Relaxed structures from a DFT study of these cases:
- perovskite KTaO3 with 6 Na for K in 8 formula units; one quasi-random cell, stress-free
- perovskite NaTaO3; stress-free

They can include metastable forms, forms that only their symmetry keeps from distorting, and reference structures, such as a clean host or a free molecule. Many lattices were held, and may come from another functional. Learned potentials proposed many of the starting structures, and made any amorphous part.

A crystal, started in the perovskite structure (KNa3Ta4O12), loosely relaxed in PBEsol with the lattice free:
{"group": "Pmma", "cell": {"a": 7.868, "b": 7.838, "c": 7.882}, "sites": [["K", "2e", 0.25, 0, 0.4953], ["Na", "2e", 0.25, 0, 0.9936], ["Na", "2f", 0.25, 0.5, 0.4937], ["Na", "2f", 0.25, 0.5, 0.9948], ["O", "4g", 0, 0.2803, 0], ["O", "4h", 0, 0.2332, 0.5], ["O", "4i", 0.0282, 0, 0.224], ["O", "4j", 0.0349, 0.5, 0.7257], ["O", "4k", 0.25, 0.2201, 0.7588], ["O", "4k", 0.25, 0.2832, 0.251], ["Ta", "8l", 0.0005, 0.2519, 0.7513]]}

A crystal, started in the perovskite structure (KNa3Ta4O12), relaxed in PBEsol with the lattice free:
{"group": "P4_2mc", "cell": {"a": 7.862, "c": 7.839}, "sites": [["K", "2a", 0, 0, 0.0097], ["Na", "2b", 0.5, 0.5, 0.4974], ["Na", "2c", 0, 0.5, 0.0112], ["Na", "2c", 0, 0.5, 0.5035], ["O", "4d", 0, 0.2387, 0.2737], ["O", "4d", 0, 0.2692, 0.7266], ["O", "4e", 0.2357, 0.5, 0.2863], ["O", "4e", 0.2733, 0.5, 0.7228], ["O", "8f", 0.2244, 0.2805, 0.0027], ["Ta", "8f", 0.2514, 0.252, 0.755]]}

A crystal, started in the perovskite structure (KNa3Ta4O12), relaxed in r2SCAN+rVV10 with the lattice free:
{"group": "P4_2mc", "cell": {"a": 7.827, "c": 7.8}, "sites": [["K", "2a", 0, 0, 0.0116], ["Na", "2b", 0.5, 0.5, 0.4932], ["Na", "2c", 0, 0.5, 0.0102], ["Na", "2c", 0, 0.5, 0.5029], ["O", "4d", 0, 0.2354, 0.2763], ["O", "4d", 0, 0.2742, 0.7231], ["O", "4e", 0.2317, 0.5, 0.2927], ["O", "4e", 0.2802, 0.5, 0.7196], ["O", "8f", 0.2209, 0.285, 0.0029], ["Ta", "8f", 0.252, 0.2523, 0.7547]]}

A crystal, started in the perovskite structure (KNa3Ta4O12), relaxed in LDA with the lattice free:
{"group": "P4_2mc", "cell": {"a": 7.775, "c": 7.757}, "sites": [["K", "2a", 0, 0, 0.0134], ["Na", "2b", 0.5, 0.5, 0.4925], ["Na", "2c", 0, 0.5, 0.0136], ["Na", "2c", 0, 0.5, 0.5032], ["O", "4d", 0, 0.2311, 0.2763], ["O", "4d", 0, 0.2768, 0.7203], ["O", "4e", 0.228, 0.5, 0.2937], ["O", "4e", 0.284, 0.5, 0.7185], ["O", "8f", 0.2191, 0.2858, 0.0027], ["Ta", "8f", 0.2516, 0.2524, 0.7552]]}
